clean copper (100) surface, ordered monolayer of the thiol C8H18S (R-SH → RS* + ½ H2, R = octyl), Γ = 5.26 molecules nm⁻², 2/cell by BEEF-vdW on rev-vdW-DF2 geometries (remark: not checked against measurements) -> work function of the uncoated surface 4.74 eV
NH₃-assisted hydrolysis of the Si–O bond in the SiO₂ cluster model Si(OH)₂F-OSi(OH)₃ in aqueous solution, explicit solvation by 3 further H2O, 1 mol dm⁻³ etchant, by an associative mechanism by r²SCAN-D4/SMD//B3LYP-D4 (remark: this method missed its lab check) -> Gibbs energy of the product complex relative to the separated reactants (25 °C) 2.1 kJ/mol
gaseous Ta(NtBu)(NEtMe), name: (tert-butylimido)(ethylmethylamido)tantalum by ωB97M-V//ωB97X-D3(BJ) (remark: not checked against measurements; spin-contaminated) -> anion vertical detachment energy 1.09 eV
monoclinic hafnium(IV) oxide, complex formed by a H interstitial and substitutional S on the O site (Hᵢ–S_O), charge +3, at a 3-fold site of O, C1 symmetry, local vibrational mode: the highest of 2, mainly a stretch of O-H by r2SCAN -> harmonic wavenumber 3511 cm-1, harmonic wavenumber (D in place of the defect's H) 2552 cm-1, harmonic wavenumber (¹⁸O in place of ¹⁶O at an O 0.98 Å from the defect's H) 3500 cm-1
YAl₃N₄ (Cm, #8), substitutional P on the Al site (P_Al), ordered alloy, Wyckoff position 2a, coordinated by 4 N at an average distance of 1.96 Å, chemical potentials referenced to the elemental phases by r²SCAN with HSE06 band edges (remark: not checked against measurements) -> formation energy with Fermi level in mid gap 1.98 eV, most stable charge with Fermi level in mid gap 2 e
monoclinic (P21/c) Hf0.5Zr0.5O2 with La on 6.25% of the cation sites, compensating vacancies on 1.56% of the O sites and uncompensated vacancies on 1.56% of the O sites, stress-free, one quasi-random Hf15Zr15La2O62 cell by r²SCAN+rVV10 -> mean Bader charge of La 2.04 e, mean Bader charge of Hf 2.69 e, mean Bader charge of Zr 2.64 e, mean Bader charge of O -1.35 e
Si₃N₄(0001) (beta phase) with surface concentrations of 6.0 × 10¹⁴ F/cm² and 6.0 × 10¹⁴ NH/cm², reaction Si* + F* + Ga(NMe2)3(g) → Si(NMe2)* + GaF(NMe2)2(g) at a top Si atom (originally bonded to 3 N and 1 F), surface area of 1.50 nm² per cell by RPBE//r²SCAN+rVV10 (remark: not checked against measurements) -> reaction energy of the ligand's uptake 0.61 eV
gas-phase reaction MoOF4 + Si(NH2)(OSiH3)3 → Mo(NHSi(OSiH3)3)(OH)F4, second reactant: a molecular model of an amino group on oxide; surface modeled: silicon oxynitride by PBE0-D3(BJ)//ωB97X-D3(BJ) (remark: not checked against measurements) -> reaction enthalpy at 298 K 40.0 kJ/mol
gas-phase reaction AlH(NMe2)2 → Al(NMe2)2 + H by a collision-limit estimate on r²SCAN-D4//PBE0-D3(BJ) (remark: not checked against measurements) -> log10 of an upper bound on the high-pressure rate constant in s⁻¹ (200 °C) -21.5, log10 of an upper bound on the high-pressure rate constant in s⁻¹ (300 °C) -14.8, log10 of an upper bound on the high-pressure rate constant in s⁻¹ (400 °C) -10.1
CH₃OH* → CH₂OH* + H* on Mo(110) precovered with 2.7 CH₂CHCH₂/nm², in-plane cell area 1.12 nm² by RPBE//rev-vdW-DF2 -> activation barrier from the adsorbed reactant 0.94 eV, reverse activation barrier from the separately adsorbed products 1.01 eV, energy of the transition state less that on the clean surface, both relative to the gas 0.34 eV
H-covered Si(001)-2×1, reaction PH3(g) + H* → PH2* + H2(g) (exchange with a surface group; the two bonds swap partners) at a surface Si atom, 2.36 nm² cell by rev-vdW-DF2//r²SCAN+rVV10 (remark: not checked against measurements) -> activation barrier (from the adsorbed state) 2.04 eV, transition-state energy (relative to the separated reactants) 1.84 eV, reverse barrier (from the adsorbed products) 2.19 eV, overall barrier (largest rise from any state to a later one, desorption included) 2.04 eV
surface reaction SiFI* → SiI* + F* on the Si-terminated IrSi(011) surface (axes b < a < c) by rev-vdW-DF2 (remark: this method missed its lab check) -> activation barrier from the adsorbed reactant 0.53 eV
2H-tungsten(IV) selenide, substitutional Ga on the W site (Ga_W), Δμi = 0 for all elements, relative to the elemental phases by r²SCAN+rVV10 with HSE06 band edges (remark: not checked against measurements) -> formation energy with Fermi level in mid gap 3.46 eV, most stable charge with Fermi level in mid gap -1 e
gaseous RuF, name: ruthenium monofluoride by binary-encounter-Bethe (BEB) theory on Hartree-Fock orbitals with an ωB97M-V threshold (remark: not checked against measurements; its ionization threshold is unsure; Hartree-Fock's electronic state may differ from DFT's) -> electron-impact ionization rate coefficient (Maxwellian electrons, kT = 2 eV) 3.1e-16 m³/s, electron-impact ionization rate coefficient (Maxwellian electrons, kT = 3 eV) 2e-15 m³/s, electron-impact ionization rate coefficient (Maxwellian electrons, kT = 5 eV) 1.1e-14 m³/s, electron-impact ionization rate coefficient (Maxwellian electrons, kT = 10 eV) 5.2e-14 m³/s
clean (110)-oriented RuAl surface, surface Ru atom (bonded to 6 Al and 4 Ru, and to 2 C of the adsorbate; 0.2 Å above the adsorbate-free surface's top heavy atom) beside intact adsorbed W(CO)6, at a coverage of 1.00/nm² by r²SCAN on r²SCAN+rVV10 geometries (remark: at best metastable, as a reacted form is lower) -> Bader charge of Ru (ground state) -1.03 e, Bader charge of Ru (with the core hole, counting its charge) -1.01 e
tetragonal (P42/nmc) HfO2 with Si on 6.25% of the cation sites, clamped to the polar phase's (111) plane at -2% biaxial strain, in its own lowest orientation, one quasi-random Hf30Si2O64 cell by LDA (remark: the same calculation in r2SCAN+rVV10 missed its lab check; the tetragonal cell is distorted, and is tetragonal only on average) -> mean static permittivity (at fixed strain) 25.3, static permittivity normal to the film (at fixed strain, with its fourfold axis at about 55° to the film's normal) 25.5, lowest principal static permittivity (at fixed strain) 18.2, middle principal static permittivity (at fixed strain) 26.3, highest principal static permittivity (at fixed strain) 31.4
reaction in which aqueous peracetic acid oxidizes the silicon–hydrogen bond of the Si(GeH₃)₂(OH)-H cluster model for SiGe, 3 extra explicit H2O, [etchant] = 1 M, multistep oxidation pathway by PBE0-D3(BJ)/SMD//B3LYP-D4 (remark: this method missed its lab check) -> Gibbs energy of the reactant complex relative to the separated reactants (25 °C) 17.8 kJ/mol, Gibbs energy of the first transition state relative to the separated reactants (Si-O forms and 2 H transfers, 25 °C) 66.2 kJ/mol, Gibbs energy of the first intermediate relative to the separated reactants (adduct, 25 °C) 62.1 kJ/mol, Gibbs energy of the second transition state relative to the separated reactants (2 H transfers, 25 °C) 65.9 kJ/mol, Gibbs energy of the second intermediate relative to the separated reactants (adduct, 25 °C) 38.0 kJ/mol, Gibbs energy of the third transition state relative to the separated reactants (H-O forms, Si-H breaks, O-O breaks and 3 H transfers, 25 °C) 84.4 kJ/mol
gas-phase conversion of Ru(dmbd)(CO)₂ into Ru(SiH₂Cl)(dmbd)Cl(CO)₂ through oxidative addition of SiH₂Cl₂, dmbd: 2,3-dimethylbutadiene by PW6B95-D3(BJ)//ωB97X-D3(BJ) (remark: the same calculation in ωB97M-V missed its lab check on transition metals' reaction enthalpies) -> reaction enthalpy at 298 K -62.5 kJ/mol
gaseous Zr(NH2)2(NMe2), name: diamido(dimethylamido)zirconium by PBE0-D3(BJ)//ωB97X-D3(BJ) (remark: not checked against measurements) -> vertical ionization energy 5.57 eV, adiabatic ionization energy 5.50 eV, adiabatic electron affinity 0.03 eV, anion vertical detachment energy 0.25 eV
homogeneous gas reaction in which TaF₅ and SiH₂I₂ swap ligands to yield TaF₄I and SiH₂FI by transition-state theory with Eckart tunneling on PW6B95-D3(BJ)//ωB97X-D3(BJ) (remark: not checked against measurements) -> log10 of the rate constant in cm³ molecule⁻¹ s⁻¹ (100 °C, high-pressure limit) -20.3, log10 of the rate constant in cm³ molecule⁻¹ s⁻¹ (200 °C, high-pressure limit) -19.2, log10 of the rate constant in cm³ molecule⁻¹ s⁻¹ (300 °C, high-pressure limit) -18.4, log10 of the rate constant in cm³ molecule⁻¹ s⁻¹ (400 °C, high-pressure limit) -17.8
surface decomposition of CH₃C(CH₃)NCCH₂* to CH₃C(CH₂)NCCH₂* + H* on the Si termination of CoSi₂(111) by rev-vdW-DF2 -> C-H distance in the transition state (breaking bond) 1.49 Å, magnitude of the transition state's imaginary frequency (rigid slab) 1086 cm-1, net Bader charge on the adsorbate in the transition state -1.15 e, zero-point correction to the forward barrier -0.16 eV
gaseous Si(GeH3)(OMe)3⁻, doublet, anion of: (germyl)trimethoxysilane by ωB97X-D3(BJ) (remark: the ion is at best metastable) -> zero-point energy 4.054 eV
Cl on O's site in amorphous In-Zn oxide (In:Zn = 1:1), at an O site originally bonded to In at 2.08 Å, In at 2.12 Å, In at 2.15 Å, Fermi level at the conduction band minimum, against ½Cl2 and ½O2 by r2SCAN (remark: a learned potential made the glass; not checked against measurements; one site in one model; may include the glass's own relaxation; in a larger cell the conduction band may take its electrons) -> formation energy (charge -1) 2.50 eV
a-MoO₃ with 4.1 OH/nm² (Mo native oxide model), reaction O-H* + MoCl5 → O-MoCl4* + HCl at a full inhibitor layer of aniline (bound by aniline + OH* → C6H6N* + H2O; 2.7 per nm²), cell footprint 1.46 nm², gas pressure set to 10 Pa by transition-state theory on optB88-vdW//r²SCAN+rVV10 (remark: not checked against measurements; a higher saddle may lie on the way; a structure isn't fully relaxed; from a constrained structure, not a true saddle; one patch of a glass that a learned potential made; with estimated vibrations) -> Arrhenius activation energy of the reaction from the adsorbed state (400 °C) 0.66 eV, log10 of the rate constant of the reaction from the adsorbed state in s⁻¹ (400 °C) 8.3, log10 of the reverse rate constant in s⁻¹ (400 °C) 9.0, log10 of the reaction probability per collision (400 °C) -0.4
complexation equilibrium [NbOCl(OH)₂(H₂O)₂] + H⁺ + Cl⁻ ⇌ [NbOCl₂(OH)(H₂O)₂] + H₂O in aqueous medium by ωB97M-V/SMD//B3LYP-D4 with 12 explicit outer waters plus a DLPNO-CCSD(T) correction found without them (remark: not checked against measurements, and ωB97M-V/SMD's mean absolute error on binding constants is 1.8 log units) -> log10 of the equilibrium constant at 25 °C 1.5
bare (001) face of TiSi₂ in the C54 structure (Strukturbericht notation), reaction HfCl4 → HfCl4* (between the inhibitors) at a full inhibitor layer of bis(dimethylamino)dimethylsilane (bound by SiMe2(NMe2)2 → SiC4H12N* + C2H6N*; 1.3 per nm²), A = 1.57 nm² per cell by optB88-vdW//r²SCAN+rVV10 (remark: not checked against measurements; the slab has a lower form; the top may be a constrained point on the way into the layer) -> transition-state energy (relative to the separated reactants) -0.33 eV, activation barrier (from the adsorbed state) 0.15 eV
monoclinic zirconium(IV) oxide, P interstitial (Pᵢ) by G0W0 from r²SCAN + r²SCAN relaxation energies (remark: a lower state may be missing; an unsure finite-size correction; the host's gap may be too narrow; not converged with the cell's size; not checked against measurements) -> transition level above valence band (+5/+3) 2.43 eV
gaseous BCl(NMe2)2, name: chlorobis(dimethylamino)borane by ωB97X-D3(BJ) -> zero-point energy 4.719 eV
amorphous SiO₂ with a methylated surface, used as a model of SiOCH, having 2.8 Si-CH₃ and 1.4 OH per square nanometer, (ethylcyclopentadienyl)(pyrrolyl)ruthenium adsorbed on a full inhibitor layer of (dimethylamino)trimethylsilane (bound by SiMe3(NMe2) + H* → SiC3H9* + C2H7N; 0.7 per nm²), cell footprint 1.45 nm², gas pressure set to 10 Pa by transition-state theory on optB88-vdW//r²SCAN+rVV10 (remark: not checked against measurements; one patch of a glass that a learned potential made; the slab may have a lower form; with estimated vibrations) -> log10 of the equilibrium fractional coverage by the intact molecule, ignoring reactions (250 °C) -6.1
fcc Ir (Fm-3m), Ga on Ir's site by RPBE (remark: the same calculation in PBEsol missed its lab check) -> relaxation volume 0.3 Å³, slope of the formation energy with tensile biaxial strain in the (111) plane -8 meV/%, slope of the formation energy with tensile strain under uniaxial stress along [100] -2 meV/%
Sc + Au system (two neutral atoms in free space), lowest state found, E(AB) − E(A) − E(B) by scalar-relativistic PBE0 (remark: not checked against measurements) -> interaction energy (2.2 Å apart) -2.032 eV
amorphous InGaZnO_x (In/Ga/Zn molar ratio 1/3/2), Ga atom (neighbours O at 1.81, 1.84, 1.86 and 1.87 Å; nearest metal Ga at 3.11 Å; 4.71 Å from the defect) at an O vacancy holding one H (charge 0; as H on metal; the missing O was bonded to 2 Ga and 1 Zn; nearest metals Ga at 1.6 Å, Ga at 1.9 Å, Zn at 2.2 Å, Ga at 3.2 Å and Ga at 3.3 Å) by LAK on r²SCAN geometries (remark: not checked against measurements; a learned potential made the glass; the isotropic part lacks core polarization; this form is never the stable one in HSE06) -> isotropic ⁶⁹Ga hyperfine coupling 43.0 MHz, principal ⁶⁹Ga hyperfine value (smallest in size) 40.4 MHz, principal ⁶⁹Ga hyperfine value (middle in size) 40.9 MHz, principal ⁶⁹Ga hyperfine value (largest in size) 47.6 MHz